Calculations on Co at the C position in orthorhombic molybdenum hemicarbide (Pbcn) (rich limits from the elemental reference phases or the onset of spontaneous vacancy formation, neglecting secondary compound phases) with optB86b-vdW on r2SCAN geometries (remark: not checked against measurements) yield a solution energy of Co under Mo-rich conditions, relative to bulk Co of 3.29 eV and a solution energy of Co under C-rich conditions, relative to bulk Co of 3.85 eV.
With PBEsol on rescaled r2SCAN geometries, we obtain for interstitial S in W (Im-3m) (most stable site, S next to 6 W, S taken from S2 gas) (remark: not checked against measurements) a dissolution energy neglecting zero-point vibrations of 4.86 eV and a solution energy with zero-point vibrational energy (ZPVE) evaluated at the r2SCAN level of 4.92 eV.
Calculations on an interstitial Al atom in tetragonal C1 N1 Ti2 (I4₁/amd) (chemically ordered alloy) with RPBE on r2SCAN geometries (remark: not checked against measurements) yield a solution energy of Al relative to bulk Al of 7.09 eV.
Calculations on Ru at the N position in cubic titanium(III) nitride (Fm3̄m) (rich limits from the elemental reference phases or the onset of spontaneous vacancy formation, neglecting secondary compound phases) with RPBE on r2SCAN geometries (remark: not checked against measurements) yield a solution energy of Ru under Ti-rich conditions, relative to bulk Ru of 5.28 eV and a solution energy of Ru under N-rich conditions, relative to bulk Ru of 7.04 eV.
With r2SCAN on r2SCAN+rVV10 geometries, we obtain for one NO molecule in amorphous SiO₂ (densified) (lowest-energy solute site in one amorphous cell, centred 2.85 Å from the nearest atom of the solute-free host, minimum solute–host separation r(N–O) = 2.70 Å) (remark: not checked against measurements; the glass is a bond-switching model; the search can miss sites where the gas takes an electron or reacts) an E(host + dissolved gas) − E(host) − E(free gas) of -0.04 eV.
Calculations on an interstitial O atom in cubic metallic silver (Fm3̄m) (ground-state site, O–Ag coordination number 6, oxygen uptake from H₂O with H₂ evolution) with r2SCAN+rVV10 on rescaled r2SCAN geometries (remark: the same calculation in r2SCAN missed its lab check on heats of solution) yield a dissolution energy neglecting zero-point vibrations of 2.49 eV and a solution energy with zero-point vibrational energy (ZPVE) evaluated at the r2SCAN level of 2.25 eV.
Calculations on interstitial Pd in amorphous Ta₄N₅ (initially placed in the largest voids and relaxed, averaged over sites) with DFT (r2SCAN) (remark: not checked against measurements; a learned potential made the glass; the glass settled further at some sites) yield a solution energy referenced to bulk Pd of 0.55 eV.
With PBE0-D3(BJ) on r2SCAN+rVV10 geometries, we obtain for one Kr atom in hydrogenated amorphous silicon carbonitride (a-SiCN:H, 39 at.% H, Si₃₆N₂₂C₂₈H₅₄ cell) (lowest-energy solute site in one amorphous cell, centred 2.71 Å from the nearest atom of the solute-free host, minimum solute–host separation r(Kr–H) = 2.75 Å) (remark: not checked against measurements; the glass is a bond-switching model) an E(host + dissolved gas) − E(host) − E(free gas) of -0.26 eV.
Calculations on an interstitial B atom in hexagonal cobalt metal (P6₃/mmc) (FM, most stable site, B with 6 Co neighbors, B chemical potential from B₂H₆/H₂) with r2SCAN on rescaled RPBE geometries (remark: the same calculation in RPBE missed its lab check on heats of solution; this functional tends to overestimate metals' moments) yield a dissolution energy neglecting zero-point vibrations of 1.04 eV and a dissolution energy with RPBE zero-point correction of 0.72 eV.
With DFT (r2SCAN), we obtain for O trapped at a vacancy in Ir (Fm-3m) (O next to 3 Ir, including the vacancy's formation, O taken from O2 gas) (remark: not checked against measurements) a dissolution energy neglecting zero-point vibrations of 1.86 eV and a heat of solution with zero-point correction of 1.91 eV.
With DFT (r2SCAN), we obtain for Ag at the N position in orthorhombic molybdenum mononitride (Pnma) (remark: not checked against measurements; the perfect host can distort, which makes this less sure) an E_sol(Ag) vs. bulk Ag and N₂ of 8.04 eV.
With DFT (r2SCAN), we obtain for Cl bound to the Ir vacancy in cubic Al1 Ir1 (Pm3̄m) (Cl adjacent to 8 Al and 1 Ir, including the cost of creating the vacancy, HCl as Cl source with H₂ as by-product, elemental reservoir for the removed Ir) (remark: not checked against measurements; the real crystal is probably full of vacancies, unlike this ideal one) a dissolution energy neglecting zero-point vibrations of 5.54 eV and a heat of solution with zero-point correction of 5.53 eV.
Calculations on interstitial Zn in amorphous SiO₂ (for q = 0, averaged over cells with only the lowest-energy site of each counted) with DFT (r2SCAN) (remark: not checked against measurements; a learned potential made the glass) yield a solution energy referenced to bulk Zn of 1.38 eV and a solution energy relative to a free Zn atom of -0.09 eV.
With r2SCAN on r2SCAN+rVV10 geometries, we obtain for one He atom in amorphous phase of HfAl₂O₅ (lowest-energy solute site in one amorphous cell, centred 2.24 Å from the nearest atom of the solute-free host, minimum solute–host separation r(He–O) = 2.31 Å) (remark: not checked against measurements; a learned potential made the glass) an E(host + dissolved gas) − E(host) − E(free gas) of 0.44 eV.
With r2SCAN+rVV10 on r2SCAN geometries, we obtain for an extra Cu atom in amorphous SiO₂ with one OH group per six Si (+2 charge state, Fermi level at the middle of the gap, averaged over supercells using the most stable site in each) (remark: not checked against measurements; the glass is a bond-switching model) a solution energy referenced to bulk Cu of 4.11 eV and a solution energy relative to a free Cu atom of -0.03 eV.
With r2SCAN+rVV10 on rescaled r2SCAN geometries, we obtain for an interstitial H atom in orthorhombic titanium disilicide (Cmcm) (preferred site, H chemical potential from H₂(g)) (remark: not checked against measurements) a dissolution energy neglecting zero-point vibrations of 1.10 eV and a solution energy with zero-point vibrational energy (ZPVE) evaluated at the r2SCAN level of 1.16 eV.